DFT results

HfSnO4 in P-421m; r2SCAN meta-GGA; enthalpy of formation: -2.79 eV per atom